DFT-HSE06 run on 4H-SiC, Tc_Si, 4H polytype, charge +1, spin 1, on the quasi-cubic site of Si, about C3v symmetry, nucleus: Si with 4 C at 1.87 to 1.91 Å, 3.09 Å from the atom with the most spin, mean of 3 alike (remark: the isotropic part lacks core polarization) finished: principal ²⁹Si hyperfine value (smallest in size) = -20.0 MHz, principal ²⁹Si hyperfine value (middle in size) = -20.4 MHz, principal ²⁹Si hyperfine value (largest in size) = -26.7 MHz
DFT-HSE06 run on beta-Si3N4, Hf_Si-V_N, charge -2, spin 1/2, on the N site with 3 Si at a mean 1.74 Å, about Cs symmetry, nucleus: Si with 4 N at 1.68 to 1.75 Å, 3.03 Å from the atom with the most spin, mean of 2 alike (remark: the isotropic part lacks core polarization) finished: principal ²⁹Si hyperfine value (smallest in size) = -8.63 MHz, principal ²⁹Si hyperfine value (middle in size) = -9.22 MHz, principal ²⁹Si hyperfine value (largest in size) = -10.7 MHz
DFT-HSE06 run on quartz (SiO2) [P3221], S_O-Zr_Si, charge -1, spin 1/2, about C1 symmetry, nucleus: Si with 4 O at 1.60 to 1.62 Å, 5.05 Å from the atom with the most spin (remark: the isotropic part lacks core polarization) finished: principal ²⁹Si hyperfine value (smallest in size) = -10.9 MHz, principal ²⁹Si hyperfine value (middle in size) = -11.0 MHz, principal ²⁹Si hyperfine value (largest in size) = -12.5 MHz
DFT-HSE06 run on diamond cubic Si, Sn_Si-Cr_i, charge +1, spin 5/2, about C2v symmetry, nucleus: Si with 4 Si at 2.35 to 2.42 Å and 1 Cr at 2.74 Å, 2.74 Å from the atom with the most spin (remark: the isotropic part lacks core polarization) finished: principal ²⁹Si hyperfine value (smallest in size) = -0.44 MHz, principal ²⁹Si hyperfine value (middle in size) = 3.61 MHz, principal ²⁹Si hyperfine value (largest in size) = 4.11 MHz
DFT-HSE06 run on HfSiO4 [I41/amd], Ti_Hf-V_O, charge -1, spin 1/2, about Cs symmetry, nucleus: Si with 3 O at 1.68 to 1.69 Å, 3.37 Å from the atom with the most spin (remark: the isotropic part lacks core polarization) finished: principal ²⁹Si hyperfine value (smallest in size) = 35.9 MHz, principal ²⁹Si hyperfine value (middle in size) = 35.9 MHz, principal ²⁹Si hyperfine value (largest in size) = 39.3 MHz
DFT-HSE06 run on zincblende SiGe, Sn_Ge-V_Si, an ordered alloy, charge +1, spin 1/2, about Cs symmetry, nucleus: Si with 4 Ge at 2.39 to 2.40 Å, 2.4 Å from the atom with the most spin, mean of 2 alike (remark: sensitive to the k-mesh; the isotropic part lacks core polarization) finished: principal ²⁹Si hyperfine value (smallest in size) = -0.31 MHz, principal ²⁹Si hyperfine value (middle in size) = -1.83 MHz, principal ²⁹Si hyperfine value (largest in size) = -13.9 MHz
DFT-HSE06 run on HfZrO4 [Pc], Si on Hf's site next to a vacancy of O, polar orthorhombic phase, Hf and Zr in alternate (001) planes, charge -1, spin 1/2, on the O site with 2 Hf and 1 Zr at a mean 2.11 Å, about C1 symmetry, nucleus: Si with 2 O at 1.72 to 1.73 Å, part of the defect and with the most spin (remark: the isotropic part lacks core polarization) finished: principal ²⁹Si hyperfine value (smallest in size) = -543 MHz, principal ²⁹Si hyperfine value (middle in size) = -551 MHz, principal ²⁹Si hyperfine value (largest in size) = -718 MHz
DFT-HSE06 run on Si2N2O [Cmc21], C_N-P_Si, charge +1, spin 1/2, about C1 symmetry, nucleus: Si with 1 O at 1.69 Å and 3 N at 1.71 Å, 4.29 Å from the atom with the most spin (remark: the isotropic part lacks core polarization) finished: principal ²⁹Si hyperfine value (smallest in size) = -3.23 MHz, principal ²⁹Si hyperfine value (middle in size) = -3.32 MHz, principal ²⁹Si hyperfine value (largest in size) = -5.53 MHz
DFT-HSE06 run on ZrSiO4 [I41/amd], F_O-V_O, charge -2, spin 1/2, about Cs symmetry, nucleus: Si with 2 O at 1.73 Å and 1 Zr at 2.52 Å, 2.52 Å from the atom with the most spin (remark: the isotropic part lacks core polarization) finished: principal ²⁹Si hyperfine value (smallest in size) = 55.2 MHz, principal ²⁹Si hyperfine value (middle in size) = 88.1 MHz, principal ²⁹Si hyperfine value (largest in size) = 104 MHz
DFT-HSE06 run on monoclinic HfO2, In_Hf-Si_Hf, charge 0, spin 1/2, about C1 symmetry, nucleus: Si with 5 O at 1.67 to 1.84 Å, part of the defect, 1.73 Å from the atom with the most spin (remark: a lower, rearranged state exists; the isotropic part lacks core polarization) finished: principal ²⁹Si hyperfine value (smallest in size) = 19.5 MHz, principal ²⁹Si hyperfine value (middle in size) = 20.6 MHz, principal ²⁹Si hyperfine value (largest in size) = 21.2 MHz